{"formula": "Nd2AlNO3", "sg": "I4mm", "xc": "MACE-MPA-0 (machine-learned potential)", "enthalpy of formation [eV atom⁻¹]": -2.86}